{"compound": "rhombohedral ordered In₀.₅Al₀.₅N", "space_group": "R3̄m", "system": "at a pressure of 12 GPa", "method": "r2SCAN", "calculated direct gap Eg,dir [eV]": 3.324, "measured": "In0.5Al0.5N (alloy, wurtzite, P63mc): optical gap = 2.56 eV (film, sputtered on sapphire, degenerate n-type 10^20-10^21 cm-3, Burstein-Moss shifted)"}